Simulation summary

- Ti5Al2Sn (I4/mmm): r2SCAN energy of formation -0.38 eV per atom